Dy2Pd2In [P4/mbm, tetragonal], (2 0 1) surface, Pd termination above Dy by r²SCAN => work function Φ 3.6 eV
Ti2AlN MAX phase, dilute Sn impurity by r²SCAN (remark: it replaces Al) => dissolution energy at saturation -0.29 eV, volume change 3.3 Å³ per solute atom
ordered Hf0.5Zr0.5O2 [Cmmm, orthorhombic], substitutional Si on the Zr site, optimal growth conditions for forming the defect by r2SCAN with HSE06 band edges (remark: further charges may be stable) => defect formation energy of the +2 charge state for EF at the valence band edge 1.36 eV, defect formation energy of the +1 charge state for EF at the valence band edge 1.44 eV, defect formation energy of the 0 charge state for EF at the valence band edge 2.43 eV
ordered Mg0.25Cd0.75Te [Amm2, orthorhombic], Cd-on-Te antisite, defect at 4d (0, 0.25, 0.88), synthesis conditions under which it forms most readily by r2SCAN+rVV10 with HSE06 band edges (remark: further charges may be stable) => defect formation energy of the +2 charge state for EF at the valence band edge 0.43 eV, defect formation energy of the +1 charge state for EF at the valence band edge 1.45 eV, defect formation energy of the 0 charge state for EF at the valence band edge 2.38 eV, defect formation energy of the -1 charge state for EF at the valence band edge 4.15 eV, defect formation energy of the -2 charge state for EF at the valence band edge 6.40 eV
ordered ZnGeAs0.5P1.5 [C2, monoclinic], Ge vacancy defect, optimal growth conditions for forming the defect by r2SCAN with HSE06 band edges (remark: further charges may be stable) => formation energy ΔEf with the Fermi level at the center of the bandgap 1.64 eV
Ba5Sb2OSe [P4/mmm, tetragonal], (0 0 1) surface, BaSe termination above Ba, from the bulk band edges by HSE => IP 3.5 eV
BeZnSi2P4 [I-4, tetragonal], substitutional C on the P site by DD-RSH-CAM => E(-1/0) - E_VBM 0.07 eV, E_CBM - E(-1/0) 1.94 eV
Mg2B [R3m, rhombohedral], (0001) surface, Mg termination above 2 B by r²SCAN => work function Φ 4.2 eV
rhodium monohydride [Fm-3m, cubic], (1 1 1) surface, half a plane of H termination above Rh by r²SCAN => surface energy γ 1.3 J m⁻²
alpha-gallium nitride, C–Li complex (C_Ga–Li_Ga) by HSE (remark: the host may rearrange around C_Ga–Li_Ga(+2)) => E(+1/+2) - E_VBM 0.24 eV, E_CBM - E(+1/+2) 2.96 eV
Ti2ZnC MAX phase, (10-10) surface, Zn (out of Ti2Zn) termination above 2 Ti (out of Ti2Zn) and 2 C by r²SCAN => Δz of surface Zn (positive away from the slab center) -1.59 Å
CsCl-type ScAg, (1 1 1) surface, half a plane of Ag termination above Sc by r²SCAN => tensile surface stress τ averaged over in-plane directions 1.3 N/m